rhombohedral Ca4LaY3Se8 (No. 166)
functional: r2SCAN+rVV10
hyperbolic bandwidth: 0.00 eV
average interband ε₂ between 800 and 2500 nm: 3.0

orthorhombic NaCu3F6 (No. 65)
functional: r2SCAN+U
hyperbolic bandwidth: 0.22 eV
average interband ε₂ between 800 and 2500 nm: 0.24

hexagonal BaPd2Si (No. 194)
functional: r2SCAN
hyperbolic bandwidth: 1.08 eV
average interband ε₂ between 800 and 2500 nm: 6.0

orthorhombic AuTaTe5 (No. 63)
functional: r2SCAN+rVV10
hyperbolic bandwidth: 0.32 eV
average interband ε₂ between 800 and 2500 nm: 19

monoclinic VMoRh3 (No. 15)
functional: r2SCAN
hyperbolic bandwidth: 0.00 eV
average interband ε₂ between 800 and 2500 nm: 53

tetragonal Au5Sb4 (No. 87)
functional: r2SCAN+rVV10
hyperbolic bandwidth: 0.00 eV
average interband ε₂ between 800 and 2500 nm: 52

monoclinic Pd8InP2 (No. 12)
functional: r2SCAN
hyperbolic bandwidth: 0.00 eV
average interband ε₂ between 800 and 2500 nm: 39

tetragonal MgMn2Ga2 (No. 127)
functional: r2SCAN
hyperbolic bandwidth: 0.00 eV
average interband ε₂ between 800 and 2500 nm: 42

tetragonal Sc5MgNi4 (No. 123)
functional: r2SCAN
hyperbolic bandwidth: 0.00 eV
average interband ε₂ between 800 and 2500 nm: 19

tetragonal MnNi5Si (No. 123)
functional: r2SCAN
hyperbolic bandwidth: 0.00 eV
average interband ε₂ between 800 and 2500 nm: 31

In2Ga6Sn (P-3m1)
functional: r2SCAN
hyperbolic bandwidth: 0.00 eV
average interband ε₂ between 800 and 2500 nm: 117

orthorhombic Ga3Sn (No. 63)
functional: r2SCAN
hyperbolic bandwidth: 0.00 eV
average interband ε₂ between 800 and 2500 nm: 68

Zn3Ga3Sn (P63/mmc)
functional: r2SCAN
hyperbolic bandwidth: 0.00 eV
average interband ε₂ between 800 and 2500 nm: 96

tetragonal LaScCu2 (No. 123)
functional: r2SCAN
hyperbolic bandwidth: 0.00 eV
average interband ε₂ between 800 and 2500 nm: 35

MnCo2 (I4/mmm)
functional: r2SCAN
hyperbolic bandwidth: 0.00 eV
average interband ε₂ between 800 and 2500 nm: 30

TiMoAl2 (P4/mmm)
functional: r2SCAN
hyperbolic bandwidth: 0.00 eV
average interband ε₂ between 800 and 2500 nm: 37

tetragonal Sr2Au4Sn3Sb (No. 115)
functional: r2SCAN
hyperbolic bandwidth: 0.00 eV
average interband ε₂ between 800 and 2500 nm: 36

rhombohedral Ca2Mg3Al (No. 166)
functional: r2SCAN
hyperbolic bandwidth: 0.00 eV
average interband ε₂ between 800 and 2500 nm: 40

rhombohedral BaIr2PdGa4 (No. 166)
functional: r2SCAN
hyperbolic bandwidth: 0.00 eV
average interband ε₂ between 800 and 2500 nm: 30

YPtAl (Pnma)
functional: r2SCAN
hyperbolic bandwidth: 0.00 eV
average interband ε₂ between 800 and 2500 nm: 38

tetragonal La2PdAl (No. 123)
functional: r2SCAN
hyperbolic bandwidth: 0.00 eV
average interband ε₂ between 800 and 2500 nm: 34

hexagonal SrPdCu (No. 187)
functional: r2SCAN
hyperbolic bandwidth: 0.00 eV
average interband ε₂ between 800 and 2500 nm: 7.8

YAg6Ga2 (P4/mmm)
functional: r2SCAN
hyperbolic bandwidth: 0.00 eV
average interband ε₂ between 800 and 2500 nm: 46

orthorhombic La2Au3Zn5 (No. 72)
functional: r2SCAN
hyperbolic bandwidth: 0.00 eV
average interband ε₂ between 800 and 2500 nm: 54

monoclinic Pt2CuZn6 (No. 12)
functional: r2SCAN
hyperbolic bandwidth: 0.00 eV
average interband ε₂ between 800 and 2500 nm: 39

trigonal SrMg2InSn2 (No. 164)
functional: r2SCAN
hyperbolic bandwidth: 0.00 eV
average interband ε₂ between 800 and 2500 nm: 29

La2Pd4CuSi3 (P-4m2)
functional: r2SCAN
hyperbolic bandwidth: 0.00 eV
average interband ε₂ between 800 and 2500 nm: 32

NbPtZn (P63/mmc)
functional: r2SCAN
hyperbolic bandwidth: 0.00 eV
average interband ε₂ between 800 and 2500 nm: 33

BaSc2Pt2 (I4/mmm)
functional: r2SCAN
hyperbolic bandwidth: 0.00 eV
average interband ε₂ between 800 and 2500 nm: 29

PtGeTe (Pmn21)
functional: r2SCAN
hyperbolic bandwidth: 0.02 eV
average interband ε₂ between 800 and 2500 nm: 8.3

rhombohedral Sc4Pd2CuAl (No. 166)
functional: r2SCAN
hyperbolic bandwidth: 0.00 eV
average interband ε₂ between 800 and 2500 nm: 34

RuCu2Al3 (P4/mmm)
functional: r2SCAN
hyperbolic bandwidth: 0.00 eV
average interband ε₂ between 800 and 2500 nm: 27